Task: estimate the HSE06 with spin–orbit coupling result for conduction electrons in LiCaSb [Pnma].
Answer: Seebeck coefficient S at T = 600 K and doping concentration 1e+18 cm⁻³ -621 μV/K, Seebeck coefficient S at T = 600 K and doping concentration 1e+19 cm⁻³ -423 μV/K, Seebeck coefficient S at T = 600 K and doping concentration 1e+20 cm⁻³ -231 μV/K and Seebeck coefficient S at T = 600 K and doping concentration 1e+21 cm⁻³ -81 μV/K

Task: estimate the r²SCAN with spin–orbit coupling result for holes in BaNpO4(OH)·H2O [P-1] (remark: The undoped crystal's own electrons and holes change the coefficient by 10 μV/K or more up to 10¹⁸ per cm³ at 900 K, and the second set's often at heavier doping and lower temperature too. Those values hang on the gap, and on giving electrons and holes the same relaxation time. r2SCAN usually makes a gap too narrow. HSE06 gives these bands a gap of 3.18 eV; The holes are so heavy that they may hop rather than move in bands, which the calculation assumes).
Answer: Seebeck coefficient S at T = 600 K and doping concentration 1e+18 cm⁻³ 735 μV/K, Seebeck coefficient S at T = 600 K and doping concentration 1e+19 cm⁻³ 537 μV/K, Seebeck coefficient S at T = 600 K and doping concentration 1e+20 cm⁻³ 339 μV/K and Seebeck coefficient S at T = 600 K and doping concentration 1e+21 cm⁻³ 141 μV/K